Simulation summary

Calculations on the gas-phase dissociative electron attachment e⁻ + Hdmamp → (CH3)2NCHC(CH3)2OH⁻ + H (parent molecule: 1-dimethylamino-2-methyl-2-propanol) with r2SCAN-D4//ωB97X-D3(BJ) (remark: not checked against measurements) yield a thermochemical threshold energy at 0 K of 3.60 eV. With B2GP-PLYP-D3(BJ)//ωB97X-D3(BJ), we obtain for electron-impact cracking of PtF$_{3}$ gas to PtF$_{2}$⁺ + F + 2e⁻ (remark: not checked against measurements) a thermochemical threshold energy at 0 K of 13.62 eV. With B2GP-PLYP-D3(BJ)//ωB97X-D3(BJ), we obtain for the gas-phase dissociative electron attachment e⁻ + BH2(OSiMe3) → BH2⁻ + OSiMe3 (remark: not checked against measurements; a ground state's spin is unsure) a thermochemical threshold energy at 0 K of 6.39 eV. Calculations on the gas-phase dissociative electron attachment e⁻ + CHF3 → CF3⁻ + H with B2GP-PLYP-D3(BJ)//ωB97X-D3(BJ) (remark: not checked against measurements) yield a thermochemical threshold energy at 0 K of 2.77 eV. With B2GP-PLYP-D3(BJ)//ωB97X-D3(BJ), we obtain for the gas-phase dissociative electron attachment e⁻ + B(CH2SiMe3)Cl2 → BCl2⁻ + CH2SiMe3 (remark: not checked against measurements) a thermochemical threshold energy at 0 K of 3.37 eV. With ωB97M-V//ωB97X-D3(BJ), we obtain for the gas-phase dissociative ionization e⁻ + AlCl2(Me-amd) → AlCl(Me-amd)⁺ + Cl + 2 e⁻ (Me-amd: N,N'-dimethylacetamidinato) (remark: not checked against measurements) a thermochemical threshold energy at 0 K of 10.85 eV. With B2GP-PLYP-D3(BJ)//ωB97X-D3(BJ), we obtain for the electron-induced dipolar dissociation of gaseous Ge(GeH$_{3}$)Cl$_{3}$ into Cl⁻ and Ge(GeH$_{3}$)Cl$_{2}$⁺ (remark: not checked against measurements) a thermochemical threshold energy at 0 K of 7.77 eV. Calculations on the gas-phase dissociative electron attachment e⁻ + NiOI → NiI + O⁻ with r2SCAN-D4//ωB97X-D3(BJ) (remark: not checked against measurements) yield a thermochemical threshold energy at 0 K of 2.55 eV.